Computed values

GGA-PBEsol predicts that the (010) facet of orthorhombic CrAs$_{2}$ [Cmc2$_{1}$, No. 36] (11.3 Å thick layer) has a work function Φ of 4.86 eV.
rMS-RPBEl predicts that a thin (001)-oriented layer of InSe (approx. thickness 9 Å, Ga instead of the outermost In) has a work function Φ of 4.22 eV.